gas-phase reaction Co(Me-amd)2 + H2O → Co(OH)(Me-amd) + HMe-amd, Me-amd: N,N'-dimethylacetamidinato by ωB97M-V//PBE0-D3(BJ) (remark: not checked against measurements; a ground state's spin is unsure) => Gibbs free energy of reaction at 500 K and 1 bar 30 kJ mol⁻¹, Gibbs free energy of reaction at 700 K and 1 bar 18 kJ mol⁻¹